DFT results

1. Nb3Mo3C2N4 [P-3m1]: r2SCAN meta-GGA average volume per atom 10.7 Å³ per atom
2. In3Ga3S2Se4 [Cm], (001) in-plane biaxial strain of -2.25%: PBE+D3(BJ) energy difference ΔE with respect to the unstrained lattice 5.740 meV per atom, mean biaxial stress (tension positive) -1.607 GPa
3. ZrTi3Si4 [P21/m], ε = +2.25% along [010], all other strain components zero: PET-MAD-S 1.6 (machine-learned potential) energy difference ΔE with respect to the unstrained lattice 5.872 meV per atom, axial stress under uniaxial loading (tensile positive) 5.154 GPa
4. RuCo [R-3m], sheared by +5.4% between the [11-20] and [1-100] axes: RPBE (remark: not the ground state) net magnetization 0.66 μB per atom
5. Li2PtH4 [I4/mmm]: DFT-LDA average volume per atom 8.8 Å³ per atom
6. AgCuZn2 [P4/mmm], +1.5% uniaxial strain along [110]: WC mean density of states in a window of roughly ±0.2 eV centred on EF 0.256 states/eV per atom, average vF 12.20 10⁵ m/s
7. HfPtS4 [P2/m], ε = +2% along [100], all other strain components zero: PBE+D3(BJ) energy difference ΔE with respect to the unstrained lattice 0.787 meV per atom, axial stress under uniaxial loading (tensile positive) 0.730 GPa
8. CaFCl [P4/nmm]: PBEsol0 calculated electronic band gap 7.80 eV